Simulation summary

Formula & Symmetry & Case & Method & Minimum of the magnetic-ion character at the VBM and at the CBM (DMFT, 0 if gapless or if the gap is set by a wide band) [%] \\
\hline
Fe$_5$SiB$_2$ & #140 & u: 6.6, j: 1.05, double counting: fixed, kelvin: 600 & r²SCAN+DMFT at 600 K with U = 6.6 eV, J = 1.05 eV and a fixed double counting & 0.00 \\
MnCoGa & #107 & double counting: fixed, kelvin: 600 & r²SCAN+DMFT at 600 K with a fixed double counting & 0.00 \\